crystal & space group & functional & result \\
\hline
Fr2LiLuI6 & Fm-3m & r2SCAN+rVV10 & electron effective mass 1.10 m_e \\
monoclinic Sn2Cr3Se6 & C2/m & DFT-r2SCAN & volume 23 Å³/atom \\